First-principles data

| Formula | System | Theory | Remark | Quadrupole coupling C_Q of ¹⁷O [MHz] |
|---|---|---|---|---|
| a-InGaZnO₄ (cooling rate 270 K/ps) | O atom (bonded to 2 In and 1 Ga; 3.74 Å from the defect) at an O vacancy holding one H (charge +1; as H on metal; the missing O was bonded to 1 In and 3 Zn; nearest metals Zn at 1.9 Å, Zn at 2.3 Å, In at 2.6 Å, Zn at 2.9 Å and Ga at 3.2 Å) | LAK on r²SCAN geometries | such values missed their lab check; a learned potential made the glass; includes a lasting rearrangement of the glass | 3.94 |